DFT results

* K8I4BrCl3 [R-3m]: r2SCAN+rVV10 K 3p orbital occupancy per atom 6.0, K 3p-band center vs. VBM (occupied states) -12.31 eV, I 5p orbital occupancy per atom 5.7, I 5p-band center vs. VBM (occupied states) -0.64 eV, Br 4p orbital occupancy per atom 5.8, Br 4p-band center vs. VBM (occupied states) -1.46 eV
* CsCaBiO3 [P2_1/m]: r2SCAN+rVV10 Cs 5p orbital occupancy per atom 5.9, Cs 5p-band center vs. VBM (occupied states) -8.07 eV, Bi 6s orbital occupancy per atom 1.5, Bi 6s-band center vs. VBM (occupied states) -8.57 eV, Bi 6p orbital occupancy per atom 1.6, Bi 6p-band center vs. VBM (occupied states) -3.20 eV
* Ba2LaMoO6 [C2/m]: r2SCAN+U Mo 4d orbital occupancy per atom 3.4, Mo 4d-band center vs. VBM (occupied states) -4.64 eV, O 2p orbital occupancy per atom 4.9, O 2p-band center vs. VBM (occupied states) -3.16 eV
* BaFe2(P2O7)F2 [Pmmn]: r2SCAN+U Ba 5p orbital occupancy per atom 6.0, Ba 5p-band center vs. VBM (occupied states) -11.70 eV, Fe 3d orbital occupancy per atom 6.2, Fe 3d-band center vs. VBM (occupied states) -3.14 eV, P 3p orbital occupancy per atom 1.1, P 3p-band center vs. VBM (occupied states) -7.10 eV